First-principles data

- Nd3TaO7 (001) (C222_1), outermost layer Nd2O3, subsurface O, from the bulk band edges: HSE06 hybrid DFT (remark: 4f levels left out) E_vac − E_VBM 5.09 eV
- delafossite silver aluminate (01-15) (R-3m), outermost layer half a layer of Ag, subsurface O, from the bulk band edges: r2SCAN meta-GGA E_vac − E_VBM 4.68 eV
- TeSeO4 (150) (Cc), outermost layer Se, subsurface O, from the bulk band edges: r2SCAN meta-GGA E_vac − E_VBM 6.90 eV
- zincospiroffite (Zn2Te3O8), (201) facet, outermost layer Te, subsurface O, O, 2 O and Zn, from the bulk band edges: r2SCAN meta-GGA E_vac − E_VBM 6.36 eV
- SrInAsO (11-20) (P6_3mc), outermost layer SrInAsO, subsurface SrInAsO, from the bulk band edges: HSE06 hybrid DFT E_vac − E_VBM 4.53 eV
- Zn3BeTe4 (001) (I-42m), outermost layer half a layer of Zn, subsurface 2 Te, from the bulk band edges: HSE06 hybrid DFT E_vac − E_VBM 5.34 eV
- Sr2SnS5 (041) (P2_12_12), outermost layer S (out of SnS5), subsurface Sr4S3, 2 S, SnS4 (out of SnS5) and Sn, from the bulk band edges: r2SCAN meta-GGA E_vac − E_VBM 5.35 eV
- ordered AgAlSe0.5S1.5 (110) (C2), outermost layer Ag, subsurface S, from the bulk band edges: r2SCAN meta-GGA E_vac − E_VBM 6.08 eV